First-principles data

- aluminum nitride, -4.5% biaxial strain in the (11-20) plane, other dimensions held: rSCAN strain energy 71.02 meV atom⁻¹, average of the two in-plane principal stresses (tension taken as positive) -26.15 GPa
- Zn$_{2}$Br$_{3}$I (space group P$\bar{6}$m2): LDA ρ$_{calc}$ 4.851 g/cm^3, mean distance to the closest neighbouring atom 2.525 Å, lattice parameter a 4.374 Å, unit-cell parameter c 10.28 Å, mean Zn-site bond distance (CN = 5) 2.543 Å
- HfVB2 (space group Pmc21): PET-MAD-S 1.6 (machine-learned potential) Hill-averaged shear modulus G$_{H}$ 180.3 GPa, Young's modulus (Voigt–Reuss–Hill average) 415.9 GPa, ν$_{VRH}$ 0.153, longitudinal wave speed c$_{L}$ in a polycrystal 6.825 km/s, shear sound speed (polycrystalline) 4.367 km/s, Debye characteristic temperature from elastic data 641.8 K
- Ti$_{2}$NBr (space group P$\bar{6}$m2): PBE calculated band gap 0.00 eV
- arsenopyrite-type RuSbS: HSE06 calculated band gap 1.69 eV
- VFeCoGe (space group F-43m): optB86b-vdW mean density of states in a window of roughly ±0.2 eV centred on E$_{F}$ 0.521 states/eV per atom, average Fermi velocity 1.848 10⁵ m/s, spin polarization P close to the Fermi level 83.58 %, largest atomic spin magnetic moment 1.040 Bohr magnetons
- Cu2Te (space group C2/c): RPBE heat of formation 0.05 eV/atom [experiment: Cu2Te (phase not stated): formation enthalpy -10 kcal/mol (298 K)]
- Mg3Sn3S5Se (space group P3m1): PBEsol heat of formation -0.89 eV/atom
- Ba2AlAsSe6 (space group P4/mmm): PET-OMat-S (machine-learned potential) mean atomic volume 27.2 A^3/atom
- Sr$_{2}$HfMnO$_{6}$ (space group P4/mmm), at 20 GPa: PBE (remark: not the ground state) total magnetic moment per atom 0.30 μB/atom
- In$_{2}$SeS (space group P$\bar{6}$m2): PBE+D3(BJ) elastic stiffness coefficient c$_{13}$ 12.48 GPa, elastic stiffness coefficient c$_{33}$ 36.43 GPa, elastic stiffness coefficient c$_{44}$ 10.74 GPa
- Ta$_{2}$TiCo$_{9}$ (space group P$\bar{3}$m1): LDA mean density of states in a window of roughly ±0.4 eV centred on E$_{F}$ 1.237 states/eV per atom
- CaPbAl$_{4}$S$_{8}$ (space group P422): PET-MAD-S 1.6 (machine-learned potential) Hill-averaged shear modulus G$_{H}$ 24.94 GPa, Young's modulus (Voigt–Reuss–Hill average) 62.55 GPa, elastic stiffness coefficient c$_{11}$ 61.81 GPa, elastic stiffness coefficient c$_{12}$ 29.19 GPa, elastic stiffness coefficient c$_{13}$ 19.80 GPa, elastic stiffness coefficient c$_{33}$ 134.5 GPa
- GeSSe (space group Cc), -2% uniaxial strain along [001]: PBE lattice parameter a 8.318 Å, b-axis length 8.528 Å, unit-cell parameter c 6.045 Å, ρ$_{calc}$ 3.732 g/cm^3, mean distance to the closest neighbouring atom 2.302 Å, shortest Se–neighbor distance in the first coordination shell 2.393 Å [experiment: unstrained GeSSe (α): density 4 g/cm³]
- Ga3AlAs4 (space group Pm), -1% biaxial strain in the (001) plane: PBEsol largest Ga–ligand distance in the first coordination shell 2.471 Å, strain perpendicular to the (001) plane 0.451 %
- Cs$_{4}$NBr (space group P$\bar{4}$3m): revPBE heat of formation -0.35 eV/atom
- SbB$_{3}$N$_{4}$ (space group P$\bar{6}$m2): LDA mean density of states in a window of roughly ±0.2 eV centred on E$_{F}$ 0.278 states/eV per atom
- silica (space group I4$_{1}$/amd), at 8 GPa: non-SCC DFTB (tight binding) (remark: doubtful: it includes the strain energy of another functional's geometry) H − H(Ibam) -475.7 meV atom⁻¹
- Sc$_{2}$InB$_{2}$N$_{5}$ (space group Immm): r2SCAN ρ$_{calc}$ 4.903 g/cm^3, mean distance to the closest neighbouring atom 1.909 Å, lattice parameter a 2.880 Å, b-axis length 4.561 Å, unit-cell parameter c 15.29 Å, mean B-site bond distance (CN = 6) 2.108 Å
- TaNbMo$_{4}$ (space group F$\bar{4}$3m): r2SCAN mean density of states in a window of roughly ±0.2 eV centred on E$_{F}$ 1.029 states/eV per atom
- HfZrSi$_{2}$Se$_{8}$ (space group I$\bar{4}$m2): MACE-MPA-0 (machine-learned potential) softest optical mode frequency at q = 0 (negative if unstable) -35.20 cm⁻¹
- Ba$_{2}$CoGa$_{3}$O$_{8}$ (space group P2$_{1}$): PBE+U mean atomic volume 16.3 A^3/atom
- CdZrH$_{6}$ (space group R$\bar{3}$m): SevenNet-l3i5 (machine-learned potential) Hill-averaged shear modulus G$_{H}$ 27.16 GPa, Young's modulus (Voigt–Reuss–Hill average) 75.48 GPa, elastic stiffness coefficient c$_{11}$ 181.8 GPa, elastic stiffness coefficient c$_{12}$ 105.1 GPa, elastic stiffness coefficient c$_{13}$ 82.95 GPa, elastic stiffness coefficient c$_{33}$ 138.0 GPa
- SiCO$_{4}$ (space group Cc): PBE (remark: doubtful: it includes the strain energy of another functional's geometry) heat of formation -1.75 eV/atom
- Sr2ZrTiO6 (space group I4/m), -1.5% biaxial strain in the (110) plane: PBEsol (remark: doubtful) hole conductivity effective mass (directional harmonic mean) 1.990 m0
- Mn$_{2}$TiO$_{5}$ (space group Cmcm): PBE+U heat of formation -2.52 eV/atom
- NbReB (space group Fmmm): WC mean atomic volume 12.4 A^3/atom
- Ru$_{4}$GeSi (space group P$\bar{6}$m2), at 6 GPa: PBE (remark: doubtful) total magnetic moment per atom 0.20 μB/atom
- SnSi3 (space group P3m1): PET-OMat-S (machine-learned potential) mean atomic volume 23.9 A^3/atom
- AlInAs$_{2}$ (space group P3m1): PET-OMAD-S (machine-learned potential) heat of formation -0.12 eV/atom
- TiWS3Se (space group P3m1): GFN1-xTB (tight binding) mean atomic volume 17.3 A^3/atom
- GaAlAs$_{2}$ (space group P3m1): PET-OMAD-S (machine-learned potential) (remark: without LO-TO splitting) highest-frequency Γ mode without LO–TO splitting 348 cm⁻¹